First-principles data

Task: estimate the linear response in PBEsol result for Cr3Si-type Mo3Os.
Answer: electron-phonon coupling strength 1.35

Q: What does GGA-PBEsol give for ordered Ba1.5Sr0.5Pd (space group P-3m1, #164) (wavelength: 633, thickness: 200)?
A: The b* is 9, the chroma √(a*² + b*²) is 9, the flat-surface solar absorptance is 51 %, the luminous transmittance in daylight (200 nm film) is 0.0 %, the hyperbolic bandwidth is 0.00 eV and the reflectance contrast between polarisations at 633 nm is 7 points.

Task: estimate the HSE result for RbNa2Au3Bi2 (space group P-3m1, #164).
Answer: calculated min. direct gap 0.35 eV

Task: estimate the r²SCAN result for Li2ZnIn2 (space group P4/m, #83).
Answer: net magnetic moment μ 0.00 Bohr magnetons per atom